Computed values

* Si vacancy near the interface of HfO₂/SiO₂ on Si₀.₇₅Ge₀.₂₅(001) strained in-plane to Si, 4.5 Å into the Si0.75Ge0.25 from interface 4, the lower (001) face of Si0.75Ge0.25 against SiO2, at a site bonded to 1 Ge + 3 Si: r2SCAN (remark: one site in one model; includes a wider rearrangement of the stack; not converged with the cell's size; the same calculation in HSE06 missed its lab check) 0/-1 trap level above the Si₀.₇₅Ge₀.₂₅ valence band edge 0.12 eV, -1/-2 trap level above the Si₀.₇₅Ge₀.₂₅ valence band edge 0.53 eV
* regular Si–Si bond carrying 2 additional F atoms, near the SiO₂/Si-strained Si₀.₇₅Ge₀.₂₅(001) interface, 1.5 Å into the Si0.75Ge0.25 from interface 1: r2SCAN (remark: one site in one model; one charge is only metastable; includes a wider rearrangement of the stack; its depth differs with its charge; the same calculation in HSE06 missed its lab check) +2/0 trap level above the Si₀.₇₅Ge₀.₂₅ valence band edge -0.52 eV, +1/0 trap level above the Si₀.₇₅Ge₀.₂₅ valence band edge -0.82 eV